DFT results

| crystal | system | method | remark | result |
|---|---|---|---|---|
| hydroxyl-terminated α-Al2O3(0001) at a bridging OH coverage of 15.3 nm⁻² | C atom (bonded to H, O and 2 C; C-O 1.41 Å, C-C 1.52 Å) of intact adsorbed Ti(OiPr)4, surface coverage 0.73 nm⁻² | HSE06 ΔSCF on r2SCAN+rVV10 geometries | not checked against measurements | core-level C 1s binding-energy shift (relative to C bonded to H, O and 2 C in gaseous Ti(OiPr)4) -0.19 eV |
| amorphous SiO2 with 4.1 OH per nm² | C atom (in C4H12NSi; bonded to 2 H, N and C; one of 2 alike) of the adsorbed product of the step O-H* + SiH2(NEt2)2 → O-SiH2(NEt2)* + HNEt2, coverage 0.69 per nm² | r2SCAN ΔSCF on r2SCAN+rVV10 geometries | not checked against measurements; one small patch, and a learned potential made the glass; the surface is metastable, as it has a lower form; the product may have lower forms | core-level C 1s binding-energy shift (relative to C bonded to 2 H, N and C in gaseous SiH2(NEt2)2) -0.02 eV |